crystal, symmetry, method, result
Li₂MnO₆Po, Pnn2, r2SCAN, computed direct gap Eg^dir 1.72 eV; computed band gap in the presence of spin-orbit coupling 1.68 eV
BF₁₃Sn₅, P2₁/c, r2SCAN+rVV10, E_hull 0.0 meV/atom; energy of cohesion 4.45 eV per atom; ρ_calc 4.63 g cm⁻³; energy of formation including the spin-orbit interaction -2.589 eV per atom
AgY₃, P4/mmm, r2SCAN, unscreened Drude plasma energy 3.09 eV; lowest bare plasma energy over all polarisations 2.22 eV; energy of the lowest-lying plasmon 11.72 eV; Q_LSP (−ε′/ε″) at 633 nm 0.26; solar absorptance of an opaque sample 46 %; luminous transmittance T_lum for a 10 nm thin film 37 %
Ca₃Ge₃Zn, C2/m, r2SCAN, interband ε2 at 3 eV 19; interband ε2 at 5 eV 6.2
BaGaIrO₆, P312, r2SCAN, magnitude of CQ(Ga) 25.6 MHz; maximum gallium nuclear quadrupole resonance (NQR) frequency 12.9 MHz; electric field gradient Vzz at O 9.40 ×10²¹ V/m²; EFG asymmetry parameter η at the O site 0.29; magnitude of CQ(O) 5.82 MHz; maximum oxygen nuclear quadrupole resonance (NQR) frequency 1.72 MHz
FeNiGa, P3m1, r2SCAN, single-crystal elastic constant C11 311 GPa; single-crystal elastic constant C12 128 GPa; single-crystal elastic constant C13 91.7 GPa; single-crystal elastic constant C33 296 GPa; single-crystal elastic constant C44 65.4 GPa; single-crystal elastic constant C14 -41.9 GPa
Cu2AuGeSe4, I-42m, r2SCAN, DOS(EF) 0.62 per eV per atom
Cr₂Rh₈Zn, C2/m, r2SCAN, 3d-projected electron count per Cr site in the occupied bands 4.9; occupied Cr 3d band center relative to the Fermi level -2.20 eV; 4d-projected electron count per Rh site in the occupied bands 8.2; occupied Rh 4d band center relative to the Fermi level -2.93 eV; 3d-projected electron count per Zn site in the occupied bands 10; occupied Zn 3d band center relative to the Fermi level -7.14 eV
Br₈Cs₃NaRb₄, R3̄m, HSE06, computed band gap in the presence of spin-orbit coupling 5.12 eV
In₅IrLaPt, Imm2, r2SCAN, first-neighbor distance r(Ir–In) 2.66 Å; first-neighbor distance r(Pt–In) 2.67 Å; first-neighbor distance r(La–Ir) 3.23 Å
AsKLi₂, Pmmn, r2SCAN, density-of-states mass of conduction electrons 0.28 m₀; effective density of states for electrons at T = 300 K 3.7e+18 cm^-3; energy difference between the first and second conduction bands 0.85 eV; effective mass (holes) 0.57 m₀; mdh* 1.3 m₀; VB effective density of states at 300 K 3.9e+19 cm^-3
CaRuY₃, P2₁/m, r2SCAN, DOS(EF) 1.01 per eV per atom
C₂₀H₂₀F₆O₄PS₁₂, P1̄, r2SCAN+rVV10, average QTAIM charge of C 0.05 e; average QTAIM charge of H 0.09 e; average QTAIM charge of P 3.99 e; average QTAIM charge of O -1.10 e; average QTAIM charge of S 0.22 e; average QTAIM charge of F -0.83 e
Rh4ZnB3, Pmmm, r2SCAN, ρλ figure of merit along the worst transport axis 28.7 ×10⁻¹⁶ Ω m²
Y3GeSe2, P-3m1, r2SCAN, interband ε2 at 0.5 eV 3.5; interband ε2 at 0.75 eV 1.8; interband ε2 at 1 eV 4.9; interband ε2 at 1.25 eV 5.9; interband ε2 at 1.5 eV 5.6; interband ε2 at 2 eV 8.5
Y5Se5S2, C2/m, r2SCAN+rVV10, CIELAB lightness 50; CIELAB a* -1; CIE b* -9; CIELAB chroma 9